* W monomer on Cu(111) with a quarter of the first-layer atoms replaced by Ga: r²SCAN+rVV10 (remark: functionals disagree on its spin; the added element's arrangement is assumed) energy change on exchange with a surface atom -2.068 eV